Calculated properties

1. polar orthorhombic (Pca21) Hf0.5Zr0.5O2 with Mg on 3.12% of the cation sites and compensating vacancies on 1.56% of the O sites, (001) film at -2% biaxial strain, one quasi-random Zr16Hf15MgO63 cell, lowest unconstrained path found for polarization reversal in 32 formula units: HSE06 on r2SCAN+rVV10 geometries (remark: not checked against measurements; the path passes a structure below both polar states) switching barrier 32.5 meV per formula unit
2. polar orthorhombic (Pca21) ZrO2 with Y on 6.25% of the cation sites and Nb on 6.25% of the cation sites, (001) film at 0% biaxial strain, one quasi-random Zr28Y2Nb2O64 cell, lowest unconstrained path found for polarization reversal in 32 formula units: r2SCAN+rVV10 (remark: not checked against measurements) switching barrier 28.4 meV per formula unit
3. wurtzite GaN with germanium substituted on 12.5% of cation sites and a compensating cation-vacancy concentration of 4.17% of cation sites, fully relaxed, one Ga40Ge6N48 SQS, lowest unconstrained polarization switching pathway found for 48 f.u.: r²SCAN (remark: not checked against measurements) switching barrier 102.6 meV per formula unit
4. w-Al0.67Sc0.33N:Y with Y at 8.33% of cation sites, (0001) film, εxx = εyy = -3%, single SQS cell (Al28Sc16Y4N48), lowest unconstrained switching pathway found, 48 f.u. switched: r²SCAN (remark: not checked against measurements) switching barrier 65.0 meV per formula unit